Calculated properties

HSE gives a Fe interstitial (Fe_i) in anatase titanium dioxide [I41/amd] (in the lowest-lying minimum on its diffusion path) (remark: not checked against measurements) a relaxation volume ΔV_rel of the +3 charge state, Fermi energy at the valence band edge of 12.1 Å^3 and a relaxation volume (charge state +3, electron reservoir at the CBM) of 11.4 Å^3.

a mean-field microkinetic model on optB88-vdW//rev-vdW-DF2 (worse than guessing on published processes) gives Ir thermal ALD on Ir(100) with IrF6 as the precursor and HCOOH as the co-reactant (doses: 10 Pa for 2 s then 100 Pa for 10 s, with 5 s purges) (remark: this model missed its lab check; no growth of Ir; that may be false, as this functional puts deposition too far uphill) a net number of Ir atoms deposited per unit area per cycle at 100 °C of 0.00 atoms/nm², a net number of Ir atoms deposited per unit area per cycle at 200 °C of 0.00 atoms/nm² and a net number of Ir atoms deposited per unit area per cycle at 300 °C of 0.00 atoms/nm².

B3LYP-D4/C-PCM gives the aqueous SiH2F-SiH3 + H3O⁺ reaction (acid hydrolysis of the Si–Si bond in a cluster model of silicon) (associative attack at 1 molar etchant, with 3 more water molecules included explicitly) (remark: this method missed its lab check; probably too high, as the hydronium must stay beside the bond) a free-energy increase ΔG at 25 °C between the two states identified by ωB97M-V as setting the barrier of 167.9 kJ mol⁻¹.

ωB97X-D3(BJ) predicts that the transition state of the gas-phase protolysis TiF4 + CH3CH2OH → Ti(CH3CH2O)F3 + HF (singlet path) has an imaginary frequency magnitude of 602 cm⁻¹ and a Hirshfeld charge of the first reactant fragment of -0.14 e.

rev-vdW-DF2 predicts that the reaction Ti(CH3)Cl3* → Ti(CH2)Cl3* + H* on Al-terminated γ-TiAl(110) precovered with 6.6 C2H5 per nm² (slab area 1.37 × 10⁻¹⁴ cm² per cell) (remark: this method missed its lab check on clean surfaces' barriers; the surface itself rearranges; the layer rearranges into a higher form than its reference, and a lower one may exist; may include a further rebuilding of the surface; it binds differently on the clean surface) has a transition-state destabilisation relative to the clean surface, both energies referenced to the gas (positive = less stable) of 3.23 eV.

r²SCAN predicts that vacancy-mediated migration of Ir in NbAl3 (niobium trialuminide) [I4/mmm] (substitutional on the Al site, paired with V_Al) (remark: not checked against measurements; activation energies built on it missed their lab check) has a migration barrier within the (001) plane of 1.74 eV, an upper bound on the barrier to 3D long-range migration, Em of 1.90 eV and a maximum saddle-point energy of the dopant-moving jumps, with the lowest dopant–vacancy pair as zero of 1.74 eV.

HSE gives the F–Sr complex (F_O–Sr_Zr) in monoclinic zirconia [P21/c] (charge 0, spin 1/2, on the O site with 3 Zr at a mean 2.09 Å, about C1 symmetry, nucleus: Zr with 7 O at 2.05 to 2.25 Å, 3.12 Å from the atom with the most spin) (remark: this charge is never the stable one; the isotropic part is numerically unsure by about 3 MHz; the isotropic part lacks core polarization) an A(⁹¹Zr) principal value (smallest in magnitude) of 4.00 MHz, an A(⁹¹Zr) principal value (middle in magnitude) of 4.05 MHz and a ⁹¹Zr principal hyperfine coupling constant of largest magnitude of 4.52 MHz.

PBEsol on HSE06 geometries predicts that Pd on Si's site in 4H-SiC [P63mc] (4H polytype, charge +1, spin 1/2, on the hexagonal site of Si, about C3v symmetry, nucleus: Pd with 4 C at 2.02 to 2.09 Å, part of the defect, 2.09 Å from the atom with the most spin) has a N↑ − N↓ in the atom's Voronoi cell of 0.251 electrons.

LDA predicts that La,Ta co-doped antipolar orthorhombic Pbca HfO2 with 6.25% La and 6.25% Ta on the cation sites (epitaxially strained to the (001) plane of the polar phase at -2% biaxial strain, in its own lowest-energy orientation, single Hf28La2Ta2O64 SQS) (remark: not checked against measurements) has an energy relative to the polar o-phase (Pca2_1) film of -47.8 meV per formula unit.

LAK on r2SCAN geometries gives an O atom (bonded to 3 Ga; 2.88 Å from the defect) at an O vacancy holding one H (charge +1; as H on metal; the missing O was bonded to 2 Ga and 1 Zn; nearest metals Ga at 2.1 Å, Zn at 2.4 Å, Ga at 2.5 Å, Ga at 2.6 Å and Zn at 3.2 Å) in a-GaZnO (Ga:Zn = 2:1) (remark: such values missed their lab check; a learned potential made the glass) a C_Q(¹⁷O) of 4.26 MHz.

HSE predicts that N replacing O (N_O) in A-lanthanum oxide (net spin moment: 2 μB for charge +3, 1 μB for charge +2) (remark: one charge is never the lowest (negative U)) has a (2+/3+) triple donor level above the valence band of 1.60 eV and a (2+/3+) triple donor level below the conduction band of 3.64 eV.

RPBE on r2SCAN+rVV10 geometries gives a shorted capacitor of wurtzite Al0.67Sc0.33N (0001) between Mo(110) electrodes (8 cation planes thick, ordered alloy with zigzag chains of the rarer cation, bcc Mo strained to fit the film, single domain, with In in place of all the outermost cations at its top interface, polarized away from the top interface) (remark: not checked against measurements; an interface reacted) an n-type Schottky barrier shift at the top interface with respect to the stoichiometric case of 0.37 eV.

r2SCAN+rVV10 gives the reaction B-O + H2 → B-H + H-O of one molecule with one B-O bond in B-doped silica glass with B/Si = 4/15 (simulated as Si30B8O72) (transition-state structure at a typical bond of length 1.36 Å, where the B under attack has 3 O neighbors and the departing O has 1 B and 1 Si, at 125° to the bond) (remark: the glass is a bond-switching model; the attacked bond doesn't fully break) an imaginary frequency (rest of the glass fixed) of 1267 cm⁻¹, a leaving-group distance d(B–O_lg) at the attacked B of 1.58 angstrom, a B–H distance (attacked atom to the molecule's attacking atom) of 1.36 angstrom, an internuclear distance r between the attacking and transferred H atoms of the molecule of 1.09 angstrom and a leaving O–transferred H separation of 1.20 angstrom.

r²SCAN predicts that Cl_O in amorphous In-Ga-Zn-O (In:Ga:Zn = 3:2:1) (where the host O had one 2.01 Å bond to Zn and two bonds to In of 2.04 and 2.10 Å) (remark: a learned potential made the glass; not checked against measurements; one site in one model) has a Fermi level, counted upwards from the conduction band minimum, at which the ion takes two electrons and parts into a neutral O vacancy and a distant ion (charge +1) of 0.65 eV.

harmonic transition-state theory on rev-vdW-DF2 gives the loss of one H atom from adsorbed N2H4 to the Mo(110) surface, leaving NH2NH* and H*, at a CO precoverage of 12.5 per nm² (slab area 1.12 × 10⁻¹⁴ cm² per cell) (remark: this method missed its lab check on clean surfaces' barriers) a log10 k_fwd (s⁻¹) at 200 °C of 1.3, a log10 k_fwd (s⁻¹) at 300 °C of 3.4, a log10 k_fwd (s⁻¹) at 400 °C of 4.9 and a log₁₀(k_−1/s⁻¹), reverse step, per site with θ = 1 for each reacting adsorbate, T = 300 °C of -3.4.

r²SCAN gives a P interstitial (P_i) in β-yttrium fluoride (remark: the spin is unsure; a lower state may be missing) a number of unpaired electrons in the +5 charge state of 0.0, a number of unpaired electrons in the +3 charge state of 0.0, a number of unpaired electrons in the +1 charge state of 0.0, a number of unpaired electrons in the 0 charge state of 1, a number of unpaired electrons in the -1 charge state of 0.0 and a number of unpaired electrons in the -3 charge state of 0.0.

RPBE at r2SCAN's lattice gives the S–vacancy complex (S_As–V_Ga) in zinc-blende gallium arsenide (q = -2, C3v) a S–Ga separation averaged over 3 neighbours of the defect's sulfur atom (64-site supercell, single-k-point sampling) of 2.389 angstrom.

HSE06 on r2SCAN geometries gives an O atom (bonded to 1 Ga and 2 Zn; 2.83 Å from the defect) at interstitial H (charge -1; as H on metal; nearest metals Zn at 1.6 Å, Zn at 1.8 Å, Ga at 3.1 Å, Ga at 3.1 Å and Zn at 3.3 Å) in a-GaZnO (Ga:Zn = 1:1) (remark: such values missed their lab check; a learned potential made the glass; usually not the lowest form at this charge) a C_Q(¹⁷O) of 4.70 MHz.

r2SCAN+rVV10 gives the band of the Si-O stretch of OH bonded to Hf and Si (one mode per cell) at the reacting site after the step O-H* + HfCl4 → O-HfCl3* + HCl on α-cristobalite SiO2(101) with 4.9 single silanols per nm² (1.6 nm² cell) (remark: such values missed their lab check in r2SCAN+rVV10; the product may have lower forms; less sure, as it couples to atoms that were held) an ω_harm of 829 cm⁻¹ and a harmonic wavenumber with deuterium substituted for hydrogen of 809 cm⁻¹.

CCSD(T)//ωB97X-D3(BJ) gives the gas-phase dissociative ionization e⁻ + GeH(OMe)3 → Ge(OMe)3⁺ + H + 2 e⁻ (remark: not checked against measurements) a minimum energy thermochemically required for the reaction at 0 K of 10.54 eV.

r²SCAN predicts that Si3N4 [P31c] (α-Si3N4-type structure, in tension along [10-10], other stresses relaxed) has a lateral strain ε_lat normal to the plane containing the load axis and [1-210] at 15% longitudinal tensile strain of -2.2 %, a lateral strain ε_lat normal to the plane containing the load axis and [1-210] at 17.5% longitudinal tensile strain of -2.5 % and a lateral strain ε_lat normal to the plane containing the load axis and [1-210] at 18.8% longitudinal tensile strain of -2.7 %.

r²SCAN predicts that N replacing As (N_As) in ordered AlSb0.125As0.875 [F-43m] (ordered alloy, 24g, Al×4 at 2.47 Å on average) has a nearest-neighbour distance dNN of N (neighbour: Al), charge 0 of 2.02 angstrom and a N displacement from the ideal lattice site, charge state 0 of 0.01 angstrom.

transition-state theory with Eckart tunneling on r2SCAN-D4//ωB97X-D3(BJ) predicts that the reaction of gaseous SiH2Cl2 with SiH4 to give two molecules of SiH3Cl (remark: not checked against measurements) has a log₁₀[k∞(100 °C)/(cm³ molec⁻¹ s⁻¹)] of -36.3, a log₁₀[k∞(200 °C)/(cm³ molec⁻¹ s⁻¹)] of -31.3, a log₁₀[k∞(300 °C)/(cm³ molec⁻¹ s⁻¹)] of -28.0 and a log₁₀[k∞(400 °C)/(cm³ molec⁻¹ s⁻¹)] of -25.6.

HSE predicts that N on O's site next to a vacancy of Ga in β-Ga2O3 [C2/m] (on the Ga site with 4 O neighbours at a mean 1.84 Å and the O site with 3 Ga neighbours at a mean 1.87 Å, net spin 1 μB at charge -1 and 0 μB at charge -2, in a metastable form at charge -1) (remark: one charge is never the lowest (negative U); such values missed their lab check) has a relaxation energy in charge state -1, from the equilibrium geometry of charge state -2 of 1.47 eV, a dimensionless Huang–Rhys coupling constant S for the defect relaxing in charge state -1 from its charge -2 geometry of 44, an effective phonon frequency ħΩ for charge state -1 in the -1/-2 configuration coordinate diagram of 29 meV, a relaxation energy in charge state -2, from the equilibrium geometry of charge state -1 of 1.79 eV, a dimensionless Huang–Rhys coupling constant S for the defect relaxing in charge state -2 from its charge -1 geometry of 46 and an effective phonon frequency ħΩ for charge state -2 in the -1/-2 configuration coordinate diagram of 35 meV.

rev-vdW-DF2 on r2SCAN+rVV10 geometries gives the reaction Ge-Ge + H2O → Ge-OH + H-Ge of one molecule with one Ge-Ge bond in GeSe in non-crystalline form (lowest-lying among such bonds considered) (remark: the same calculation in r2SCAN+rVV10 missed its lab check on reaction energies; a learned potential made the glass) a product-state energy with the free molecule plus empty glass as the zero of energy (negative = more stable) of 0.14 eV.

DD-PBE0 on HSE06 geometries gives the Li–Mn complex (Li_Ga–Mn_Ga) in wurtzite gallium nitride (charge -2, spin 2, about Cs symmetry, nucleus: Ga with 4 N at 1.93 to 1.96 Å, 3.23 Å from the atom with the most spin, mean of 2 alike) a ⁶⁹Ga quadrupolar coupling constant CQ of -7.10 MHz and a N↑ − N↓ in the atom's Voronoi cell of 0.008 electrons.

HSE06+D3(BJ) predicts that interstitial H near the interface of amorphous SiO2 on monolayer MoS2 (5.1 Å into the amorphous SiO2 from interface 2, bonded to 1 O at charge +1, bonded to 1 Si at charge -1) (remark: one site in one model; its depth differs with its charge) has a net spin polarization N↑ − N↓ in charge state +1 of 0.00 Bohr magnetons, a H–O bond length, the shortest bond of the H atom, in charge state +1 of 1.035 angstrom and a partial charge of the hydrogen atom from intrinsic atomic orbitals, charge state +1 of 0.41 e.

r2SCAN molecular dynamics predicts that the recoil ejection of N from the surface of initially clean Cu(110) surface with N at a coverage of 1.4 × 10¹⁴ cm⁻² (0.72 nm² slab at 0 K, outermost N with 5 bonds to substrate Cu, launched at 4.789 eV along the outward normal, single run) has a rise in potential energy 6.83 fs into the simulation of 0.84 eV, a rise in potential energy 14.98 fs into the simulation of 2.53 eV, a rise in potential energy 26.64 fs into the simulation of 3.71 eV, a rise in potential energy 40.11 fs into the simulation of 4.13 eV and a rise in potential energy 62.56 fs into the simulation of 4.35 eV.

PBEsol on HSE06 geometries gives Zn replacing Sn (Zn_Sn) in rutile tin dioxide (q = -1, S = 1/2, approximate Cs symmetry) a N↑ − N↓ summed over all O atoms of 1.03 electrons, a N↑ − N↓ summed over all Sn atoms of -0.03 electrons and a N↑ − N↓ summed over all Zn atoms of 0.00 electrons.

r2SCAN-D4/SMD//B3LYP-D4 predicts that the aqueous cleavage of the Si-B bond of SiH2(OH)-BH3⁻ (a cluster model of boron-doped silicon) by HF2⁻ with NH4⁺ (extra explicit H2O: 3, etchant: 1 mol/L, preassociated, pathway: direct, no adduct) (remark: this method missed its lab check) has a free energy of the pre-reaction complex with respect to the isolated reactants at 25 °C of 17.2 kJ mol⁻¹, a G_rel of the first TS (H transfer) at 25 °C, referenced to the free reactants of 74.5 kJ mol⁻¹, a Gibbs free energy of the intermediate (bond intact) relative to the separated reactants at 25 °C of 29.7 kJ mol⁻¹ and a Gibbs free energy change from the separated reactants to the product complex at 25 °C of -96.2 kJ mol⁻¹.

r²SCAN gives Ga-doped m-Hf0.5Zr0.5O2 (P21/c), 12.5 cat% Ga, with 3.12% compensating O vacancies (epitaxially strained to the (111) plane of the polar phase at 0% biaxial strain, in its own lowest-energy orientation, single Hf14Zr14Ga4O62 SQS) (remark: not checked against measurements; the monoclinic phase is strongly distorted) a theoretical VBM–CBM gap (counting any defect levels) of 4.17 eV.

r2SCAN+rVV10 with HSE06 band edges + a hydrogenic model with r2SCAN's band mass predicts that an Au interstitial (Au_i) in ordered GeSe0.75S0.25 [P-1] (ordered alloy, at the chemical-potential limit that minimizes the defect formation energy, μ_Au = 0 eV referenced to the element) (remark: a lower state may be missing; not checked against measurements) has a defect formation energy at the valence band maximum (q = 0) of 2.06 eV.